When an isolated pair of neutral Be and F atoms (lowest electronic state found, spin-unrestricted) is calculated with scalar-relativistic r2SCAN, the net number of unpaired spins at a separation of 0.25 Å is 1, the net number of unpaired spins at a separation of 0.3 Å is 1, the net number of unpaired spins at a separation of 0.35 Å is 1, the net number of unpaired spins at a separation of 0.4 Å is 1, the net number of unpaired spins at a separation of 0.45 Å is 1 and the net number of unpaired spins at a separation of 0.5 Å is 1.
We ran r2SCAN+rVV10 on wurtzite GaN with B on 16.7% of the cation sites ((0001) film at -1% biaxial strain, one quasi-random Ga40B8N48 cell) and found that its mean Born effective charge of gallium at right angles to the c axis is 2.60 e, its mean Z*33 of Ga (3 ∥ c) is 2.76 e, its mean Born effective charge of boron at right angles to the c axis is 2.39 e, its mean Z*33 of B (3 ∥ c) is 2.44 e, its mean Born effective charge of nitrogen at right angles to the c axis is -2.56 e and its mean Z*33 of N (3 ∥ c) is -2.71 e.
We ran r2SCAN+rVV10 on a freestanding (001)-oriented Hf0.5Zr0.5O2 thin film 6 cation layers thick, cut from the ferroelectric orthorhombic Pca2_1 phase (polar axis c, Hf and Zr in alternate planes, with 1 H2O taken up on each face and 1 × (H⁺ taken off on the positive face and H⁺ added on the negative face) per 26 Å² cell) (remark: not checked against measurements) and found that its cation interlayer distance d_1,2, counted from the positive polar face is 2.429 angstrom, its cation interlayer distance d_2,3, counted from the positive polar face is 2.516 angstrom, its cation interlayer distance d_3,4, counted from the positive polar face is 2.518 angstrom, its cation interlayer distance d_4,5, counted from the positive polar face is 2.532 angstrom and its cation interlayer distance d_5,6, counted from the positive polar face is 2.510 angstrom.
When one Ir atom on defect-free freestanding single-layer 1T-HfS2 is calculated with r2SCAN+rVV10 (remark: this method missed its lab check; may not be converged), the transition-state energy for penetration relative to the free atom is -2.60 eV and the relative energy of the pass-through transition state (zero: Ir atom in its bulk) is 4.98 eV.
When the O primary knock-on atom (PKA) in SiO2 (α-quartz structure, bonded to 2 Si, 180-atom cell at 0 K, kicked along [-0.37 -0.63 1 -0.83], 23° from pointing at a bonded neighbour, on a line that passes 0.6 Å from the Si atom 1.5 Å ahead, one trajectory after a recoil of 35.7 eV) is calculated with r2SCAN molecular dynamics, the potential energy increase ΔU with respect to the ideal lattice after 313.09 fs is 13.58 eV.
When the gas-phase dissociation MoO2Cl(OiPr)⁻ → MoO2Cl⁻ + OiPr is calculated with ωB97M-V//ωB97X-D3(BJ) (remark: not checked against measurements; a ground state's spin is unsure), the 0 K dissociation energy is 3.66 eV.
When Si(CH3)2(OH)–OSiH3 + H3PO4 (aqueous Si–O cleavage, low-k organosilicate cluster model) (3 further explicit waters, etchant at 1 mol/L, direct path with no adduct) is calculated with ωB97M-V/SMD//B3LYP-D4 (remark: this method missed its lab check), the reactant complex (RC) electronic energy relative to infinitely separated reactants is -46.3 kJ mol⁻¹, the electronic energy of the transition state relative to the separated reactants (Si-O forms, Si-O breaks and 2 H transfers) is 30.3 kJ/mol and the electronic energy of the exit-channel complex relative to the separated-reactant asymptote is -45.4 kJ mol⁻¹.
When Cu on Zn's site next to N on O's site in wurtzite ZnO (P63mc) (charge 0, spin 1, about C1 symmetry, nucleus: Zn with 1 N at 1.96 Å and 3 O at 1.97 to 2.00 Å, 3.16 Å from the atom with the most spin) is calculated with DD-PBE0 on HSE06 geometries (remark: the isotropic part lacks core polarization), the ⁶⁷Zn isotropic hyperfine interaction A_iso is -10.2 MHz and the ⁶⁷Zn anisotropic hyperfine constant b (A∥ = a + 2b) is 1.09 MHz.